Task: estimate the MACE-MPA-0 (machine-learned potential) result for Hf4AuGeN2 (space group P-6m2) (remark: without LO-TO splitting).
Answer: highest phonon wavenumber at q = 0 (without LO–TO splitting) 321 1/cm